Computed values

| Formula | System | Method | Remark | Result |
|---|---|---|---|---|
| SiH3N(CH3)2(ads) → SiH2N(CH3)2(ads) + H(ads) on Si-terminated PtSi(011) (axes b < a < c) | - | rev-vdW-DF2 | DFT didn't follow the whole path | breaking Si-H bond distance at the TS 1.60 Å; absolute value of the transition-state imaginary frequency, frozen slab 84 1/cm; net Bader charge of the adsorbate at the transition state 0.03 e; ZPE difference between transition state and initial state -0.03 eV |
| amorphous Si3N4 with 4.3 NH2 and 4.3 NH per nm² | surface N atom (bonded to 3 Si, and to C of the adsorbate; 1.4 Å below the adsorbate-free surface's top heavy atom) beside intact adsorbed butanal, coverage 0.86 per nm² | r2SCAN+rVV10 | one small patch, and a learned potential made the glass; the surface is metastable, as it has a lower form; at best metastable, as a reacted form is lower | d_min(N–Si) 1.85 Å; N-Si bond length (max) 1.92 Å; N–C(ads) bond length 1.53 Å |
| hydrogen-terminated 4H-SiC(0001) with a single Si–H bond on every outermost Si atom | surface Si atom (bonded to 3 C, and to Hf of the adsorbate; 0.2 Å above the adsorbate-free surface's top heavy atom) beside the adsorbed product of the step Si-H* + Hf(NMe2)4 → Si-Hf(NMe2)3* + HNMe2, coverage 1.02 per nm² | r2SCAN on r2SCAN+rVV10 geometries | the product may have lower forms | ground-state q_Bader(Si) 1.54 e; net Bader charge of the core-ionized silicon atom, core-hole charge included 0.81 e |
| BiBr + Br channel of gas-phase BiBr2 dissociation | - | r2SCAN-D4//ωB97X-D3(BJ) | not checked against measurements | ΔE_diss(0 K) 2.36 eV |
| amorphous InGaZnO4 with a low mass density of 5.53 g cm⁻³ | O atom (neighbours Ga at 1.89 Å (which has 5 O), In at 2.08 Å (6 O), In at 2.20 Å (6 O)), defect-free, quenched sample 1, 1 eV broadening, energy scale calibrated to ZnO's measured peak | r2SCAN with half a core hole | not checked against measurements; a learned potential made the glass | σ_peak (O K-edge absorption, 1st of 4 peaks) 0.95 Mb; O K-edge XAS peak cross-section (peak 2 of 4) 0.99 Mb; σ_abs at the 3rd of 4 O K-edge peaks 0.65 Mb; σ_abs at the 4th of 4 O K-edge maxima 0.53 Mb |
| otherwise unpassivated Si(001)-(2×1) | reaction SiH2* → SiH* + H* (decomposition of an adsorbed fragment; the group's H moves to a surface Si atom that is two bonds from its site) bridging the two atoms of one dimer (Ge and Ge), 2.36 nm² cell | RPBE//r2SCAN+rVV10 | r2SCAN+rVV10 missed its lab check on barriers; the path was followed in a higher electronic state | barrier height 0.91 eV; activation energy of the reverse reaction 0.83 eV |
| amorphous SiO2 with 4.1 F per nm² | Hf atom (bonded to 4 Cl, and to F of the surface) of intact adsorbed HfCl4, coverage 0.69 per nm² | r2SCAN ΔSCF on r2SCAN+rVV10 geometries | not checked against measurements; one small patch, and a learned potential made the glass; the surface is metastable, as it has a lower form; less sure for a transition metal in a compound | shift in Hf 4f7/2 core ionisation energy relative to hafnium attached to 4 Cl in HfCl4 gas -0.63 eV; initial-state part of BE(Hf 4f7/2) − BE(4f7/2 of Hf bonded to 4 Cl in HfCl4 gas) 0.06 eV; screening term in ΔEB(Hf 4f7/2) relative to Hf bound to 4 Cl in HfCl4(g) -0.69 eV |
| gas-phase ligand exchange RhCp(CO)2 + AlCl3 → RhCl(CO)2 + AlCpCl2 | - | ωB97M-V//ωB97X-D3(BJ) | - | Eckart tunnelling factor κ at 100 °C for the highest TS 1; Eckart tunnelling factor κ at 200 °C for the highest TS 1; Eckart tunnelling factor κ at 300 °C for the highest TS 1; Eckart tunnelling factor κ at 400 °C for the highest TS 1 |
| splitting of adsorbed CH3CHCH into adsorbed CH3CCH and one hydrogen adatom on the silicon-terminated (10-11) plane of hexagonal MoSi2 | - | rev-vdW-DF2 | not checked against measurements | reaction energy E_rxn, non-interacting separate adsorbates -0.20 eV |
| amorphous-phase GeS2 | one Ar atom, at one cell's lowest site, centred 3.01 Å from the nearest atom of the undisturbed glass, closest contact Ar to S 3.46 Å | PBE0-D3(BJ) on r2SCAN+rVV10 geometries | not checked against measurements; a learned potential made the glass | insertion energy (from the gas phase, negative when bound) -0.11 eV |
| c-Si | yttrium interstitial (Y_i), charge +1, spin 1, about C3v symmetry, nucleus: Y with 10 Si at 2.56 to 2.87 Å, part of the defect and with the most spin | DD-PBE0 on HSE06 geometries | hardly checked against measurements for such a metal; the ground state is unsure; the orbital term is left out, and may be large; the isotropic part lacks core polarization | ⁸⁹Y isotropic hyperfine coupling constant -0.21 MHz; A_dip(⁸⁹Y) (A∥ = A_iso + 2A_dip) 0.61 MHz |
| the gas-phase silylation Mo((CH3)3CN)2(N(CH3)2)2 + SiH4 → Mo((CH3)3CN)2(N(CH3)2)(SiH3) + HN(CH3)2 | - | ωB97M-V//ωB97X-D3(BJ) | - | Eckart tunnelling factor κ at 100 °C for the highest TS 1; Eckart tunnelling factor κ at 200 °C for the highest TS 1; Eckart tunnelling factor κ at 300 °C for the highest TS 1; Eckart tunnelling factor κ at 400 °C for the highest TS 1 |